In2Sc3N5 (indium scandium nitride) [C2/m]; GGA-PBEsol; mass per unit volume: 6.134 g/cm3; nearest-neighbor distance averaged over all atoms: 2.235 angstrom; lattice constant a: 10.65 angstrom; b: 3.222 angstrom; c: 7.834 angstrom; β angle of the conventional unit cell: 119.0 deg